When Y2ScInN4 in Cmmm (at 2 GPa) is calculated with DFT (r2SCAN) (remark: without LO-TO splitting), the maximum zone-center phonon frequency (no LO-TO splitting) is 639 cm-1. When ordered Sn₀.₅Ge₀.₂Si₀.₃ in R3m is calculated with MS1 (remark: doubtful: it includes the strain energy of another functional's geometry), the formation energy from the elements is 0.21 eV atom⁻¹. We ran DFT (r2SCAN) on Mg3ZnO4 in Pmm2 (-1.5% biaxial strain in the (001) plane) and found that its largest Mg–ligand distance in the first coordination shell is 2.078 Å and its εzz (z normal to the (001) plane) is 1.712 %. When GeSi₈C in R3m (pressurized to 8 GPa) is calculated with DFT (r2SCAN), the volume per atom is 17.2 Å³/atom. We ran HSE12s on Rb₄H₄TeSSe₂ in Cm and found that its electron band mass is 0.37 m0. When ordered ZrS₀.₅Se₀.₅Te in P3m1 (-1% (0001) biaxial strain) is calculated with r²SCAN+rVV10, the density of electronic states g(E) within roughly 0.2 eV on either side of the Fermi level is 0.157 states/eV per atom, the ΔE vs. the undeformed cell is 1.978 meV per atom and the mean in-plane normal stress in the tension-positive convention is -1.126 GPa. We ran PET-OMat-S (machine-learned potential) on Ag₂Sc₄BiAsSe₄ in C222 and found that its formation energy from the elements is -0.83 eV atom⁻¹. When Sc2CoAg in P4/mmm is calculated with DFT (r2SCAN), the density of electronic states g(E) within roughly 0.2 eV on either side of the Fermi level is 0.595 states/eV per atom, the average band velocity magnitude at EF is 4.742 10⁵ m/s, the degree of spin polarisation around EF is 19.01 % and the maximum site-projected spin moment is 1.381 Bohr magnetons.